PW91 run on CoNi2Si4Zr (space group Pm, #6) finished: formation enthalpy = -0.44 eV per atom